Calculations on the point defect W_Nb in PNbS4 (space group #82) (on 1 of 8 sublattice sites) with r2SCAN+D3(BJ)-ATM yield a substitution energy of 1.90 eV. Calculations on the point defect S_B in AlB2-type YB2 (space group #191) (on 1 of 16 sublattice sites) with DFT (r2SCAN) (remark: doubtful) yield a substitution energy of -0.73 eV. Calculations on the point defect Pb_Ge in a sheet of GeSe (on 1 of 16 sublattice sites) with r2SCAN+rVV10 (remark: doubtful: it includes the strain energy of another functional's geometry) yield a substitution energy of -0.76 eV. Calculations on the point defect Sn_V in Na3VO4 (space group #121) (on 1 of 4 sublattice sites) with DFT-PBE yield a substitution energy of 6.88 eV. Calculations on the point defect Sn_Al (next to 8 Al and 4 Ta) in TiTaAl6 (space group #123) (on 1 of 24 sublattice sites) with DFT-PBE yield a substitution energy of 1.30 eV. With PET-MAD-S 1.6 (machine-learned potential), we obtain for Ga substituting for Si (site 2 of 4) in Ge2Si (space group Pm) (1 in 8) a substitution energy of -0.11 eV. Calculations on Ni substituting for Pt in Mo6IrPt (space group Pm-3) (1 in 4) with AM05 (remark: doubtful: it includes the strain energy of another functional's geometry) yield a substitution energy of 0.50 eV. Calculations on the point defect Se_S in a sheet of TaS2 (on 1 of 24 sublattice sites) with DFT-PBE (remark: doubtful: it includes the strain energy of another functional's geometry) yield a substitution energy of 0.37 eV.